Compound & Space group & Functional & Remark & Net magnetic moment [μB per atom] \\
\hline
Th-Co-In compound Th₂Co₂In & P4/mbm & r2SCAN+rVV10 & - & 0.0 \\
Sc-Ir-Al compound Sc₂Ir₃Al & P-3m1 & r2SCAN & - & 0.0 \\
lutetium nickel phosphide LuNiP & P6₃/mmc & r2SCAN & - & 0.0 \\
bismuth niobium sulfide Bi₂Nb₃S₆ & P6₃/mcm & r2SCAN & - & 0.0 \\
In7AlAs8 & F-43m & HSE06 & - & 0.0 \\
wurtzite-derived manganese germanium nitride & - & r2SCAN & - & 0.0 \\
erbium molybdenum carbide Er₂Mo₂C₃ & C2/m & r2SCAN & 4f moments left out & 0.0 \\
Sc-Ni-Zn compound ScNi₄Zn & F-43m & r2SCAN & - & 0.0 \\
Ce-Pt-Au compound CePt₂Au₃ & Imm2 & r2SCAN & the magnetic order is undecided & 0.0 \\
F1 Nb1 O4 Zr1 & P222₁ & r2SCANh & - & 0.0 \\
Hf-Fe-Ir compound Hf₂Fe₃Ir & P6₃/mmc & r2SCAN & - & 0.0 \\
Cu2ZnSiSeS3 & Cm & r2SCAN+rVV10 & - & 0.0 \\
Ti2ZnSi4 & Cmcm & r2SCAN & - & 0.0 \\
Cu2 S1 Se3 Sn1 Zn1 & P1 & r2SCAN & - & 0.0 \\
LiRhGa2 & Fm-3m & r2SCAN+rVV10 & - & 0.0 \\
barium tin oxide BaSn₃O₄ & P-3m1 & r2SCAN & - & 0.0 \\
Ba-Cu-Ag compound Ba₃CuAg & C2/m & r2SCAN+rVV10 & - & 0.0 \\
Cs3Ca2F7 & I4/mmm & r2SCAN+rVV10 & - & 0.0 \\
B2 ScIr & - & r2SCAN & - & 0.0 \\
langasite-type Ba₃Zn₃(TeO₆)(PO₄)₂ & - & HSE06 & - & 0.0 \\
lanthanum magnesium nickel boride LaMgNi₃B & P6/mmm & r2SCAN+rVV10 & - & 0.0 \\
CrZr24W7N48 & Cm & r2SCAN & - & 0.0 \\
Ce-Ni-Ga compound Ce₄Ni₃Ga₁₆ & P4/mmm & r2SCAN & - & 0.0 \\
Mg3InGaO6 & R3m & HSEsol & - & 0.0 \\